Calculated properties

Crystal  Symmetry  Case  Method  Remark  Energy difference ΔE with respect to the Fm-3m ordered configuration [meV atom⁻¹]
intermetallic Ti6AgAu  P4/mmm  P4/mmm site ordering, fraction of unlike pairs = 67%  PET-OMat-S (machine-learned potential)  -  0.121
MgSr2TeO6  P4/mmm  P4/mmm order with 67% unlike pairs  DFT (PBEsol)  -  130.5
Cs2AgYBr6  P4/mmm  P4/mmm order with 33% unlike pairs  DFT (PBEsol)  -  46.18
intermetallic LiAg2Al  P4/mmm  P4/mmm site ordering, fraction of unlike pairs = 33%  TPSS  doubtful: it includes the strain energy of another functional's geometry  69.95
Ca2TiSiO6  P4/mmm  P4/mmm site ordering, fraction of unlike pairs = 33%  DFT (PBEsol)  -  60.25
BaSrTi2O6  P4/mmm  P4/mmm order with 33% unlike pairs  DFT (PBE)  doubtful: it includes the strain energy of another functional's geometry  -6.045
Pb2HfNbO6 (lead hafnium niobium oxide)  P4/mmm  P4/mmm site ordering, fraction of unlike pairs = 33%  AM05  doubtful: it includes the strain energy of another functional's geometry  -4.532
intermetallic Ni2AuSn  P42/mmc  -  DFT-LDA  doubtful: it includes the strain energy of another functional's geometry  72.37